Task: estimate the PET-OMat-S (machine-learned potential) result for an atomically thin sheet of CdF₂ (cadmium fluoride) (+3.2% uniaxial strain along the shortest lattice vector) (remark: without LO-TO splitting).
Answer: top zone-centre optical mode 296 cm-1

Task: estimate the r2SCAN meta-GGA result for Nb₂TaP₃ (space group Amm2, #38).
Answer: density of states within about 0.2 eV of the Fermi energy 0.179 states/eV per atom